When Re migration by the vacancy mechanism in WC [P-6m2] (on W's site, paired with a vacancy of W) is calculated with optB86b-vdW on r²SCAN geometries (remark: not checked against measurements; activation energies built on it missed their lab check), the Em along [001] is 4.11 eV, the upper bound on the barrier to 3D long-range migration, Em is 4.59 eV and the peak energy of the highest impurity–vacancy exchange step, measured from the most strongly bound impurity–vacancy pair is 3.55 eV.
We ran r²SCAN+rVV10 on a surface Ge atom (bonded to 3 Ge, and to Al of the adsorbate; 0.2 Å below the adsorbate-free surface's top heavy atom) beside intact adsorbed AlMe2(OiPr) on bare Ge(100) in the p(2×2) buckled-dimer reconstruction (coverage = 0.78/nm2) and found that its shortest Ge-Ge bond distance is 2.46 Å, its maximum bond distance r_max(Ge–Ge) is 2.53 Å and its substrate–adsorbate bond distance d(Ge–Al) is 2.59 Å.